Computed values

K2NaAlF6 [Fm-3m], -2% biaxial strain in the (111) plane
functional: PBEsol
strain energy: 3.226 meV per atom
mean in-plane stress (negative in compression): -1.984 GPa

Ge5Si3 [P3m1], -1.2% uniaxial strain along [0001]
functional: Tersoff (force field)
strain energy: 1.565 meV per atom
uniaxial normal stress (compression negative): -1.937 GPa

3R-WS2, +2% biaxial strain in the (10-10) plane, other dimensions held
functional: PBE+D3(BJ)
strain energy: 6.873 meV per atom
mean in-plane stress (negative in compression): 2.990 GPa

AgIn3 [I4/mmm], +2% biaxial strain in the (001) plane, other dimensions held
functional: MACE-MPA-0 (machine-learned potential)
strain energy: 5.378 meV per atom
mean in-plane stress (negative in compression): 1.633 GPa

NbHfPb2O6 [P4/mmm], -1% uniaxial strain along [001]
functional: PBE
remark: doubtful: it includes the strain energy of another functional's geometry
strain energy: 4.066 meV per atom

rock salt CaS, -1% uniaxial strain along [001]
functional: PBE
strain energy: 0.943 meV per atom
uniaxial normal stress (compression negative): -1.232 GPa

SiGe [Pmm2], +1.6% biaxial strain in the (001) plane
functional: Tersoff (force field)
strain energy: 5.017 meV per atom
mean in-plane stress (negative in compression): 2.322 GPa

alpha-cristobalite SiO2 [P43212], +2% uniaxial strain along [110], other dimensions held
functional: non-SCC DFTB (tight binding)
strain energy: 1.114 meV per atom
uniaxial normal stress (compression negative): 1.330 GPa

SnZnMgO4 [Imma], +2.4% biaxial strain in the (001) plane, other dimensions held
functional: PBEsol
strain energy: 12.41 meV per atom
mean in-plane stress (negative in compression): 7.277 GPa

AgCuBr2 [R3m], -3% uniaxial strain along [0001], other dimensions held
functional: GFN1-xTB (tight binding)
strain energy: 5.236 meV per atom
uniaxial normal stress (compression negative): -2.023 GPa

Ga3ScMg2O8 [Cm], +0.75% biaxial strain in the (001) plane
functional: MACE-MPA-0+D3(BJ) (machine-learned potential)
strain energy: 0.802 meV per atom
mean in-plane stress (negative in compression): 1.512 GPa

Sn4S5Se3 [Cm], -1.5% biaxial strain in the (100) plane
functional: LDA
strain energy: 2.602 meV per atom
mean in-plane stress (negative in compression): -1.228 GPa

SnHfO4 [Cmmm], +1% biaxial strain in the (001) plane
functional: PET-OMat-S (machine-learned potential)
strain energy: 2.398 meV per atom
mean in-plane stress (negative in compression): 2.989 GPa

RbKCa2F6 [Fm-3m], +2% uniaxial strain along [001]
functional: PET-OMat-S (machine-learned potential)
strain energy: 1.995 meV per atom
uniaxial normal stress (compression negative): 1.705 GPa

cobalt pentlandite (Co9S8), +1% biaxial strain in the (001) plane
functional: PET-OMAD-S (machine-learned potential)
strain energy: 2.180 meV per atom
mean in-plane stress (negative in compression): 2.611 GPa

hexagonal Y2O3 [P-3m1], +3% biaxial strain in the (11-20) plane, other dimensions held
functional: MS2
strain energy: 21.52 meV per atom
mean in-plane stress (negative in compression): 8.443 GPa

AlGaInN3 [P3m1], -2.25% biaxial strain in the (0001) plane, other dimensions held
functional: MACE-MPA-0 (machine-learned potential)
strain energy: 16.23 meV per atom
mean in-plane stress (negative in compression): -9.633 GPa

BN, 2D slab, +1.2% uniaxial strain along a shortest lattice vector
functional: Tersoff (force field)
strain energy: 3.013 meV per atom
σ2D (uniaxial, tensile positive): 2.974 N/m

AlGaP2 [P-4m2], +1.5% uniaxial strain along [001], other dimensions held
functional: LDA
strain energy: 1.817 meV per atom
uniaxial normal stress (compression negative): 2.018 GPa

GaInO3 [R-3], -4.5% uniaxial strain along [11-20], other dimensions held
functional: PET-OMat-S (machine-learned potential)
strain energy: 22.96 meV per atom
uniaxial normal stress (compression negative): -14.44 GPa

Se2S [C2], -1% biaxial strain in the (001) plane
functional: LDA
strain energy: 0.752 meV per atom
mean in-plane stress (negative in compression): -0.408 GPa

HgPtO2 [P2_1/c], -2% uniaxial strain along [010]
functional: SevenNet-0 (machine-learned potential)
remark: doubtful: it relaxed to a cell whose proportions differ from the given one's by over 8%
strain energy: 0.564 meV per atom
uniaxial normal stress (compression negative): -0.581 GPa

Al2NP [P3m1], -1% biaxial strain in the (0001) plane
functional: LDA
strain energy: 2.318 meV per atom
mean in-plane stress (negative in compression): -2.416 GPa

AlNb2C MAX phase [P6_3/mmc], -0.8% biaxial strain in the (11-20) plane
functional: PET-OMAD-S (machine-learned potential)
strain energy: 1.950 meV per atom
mean in-plane stress (negative in compression): -2.786 GPa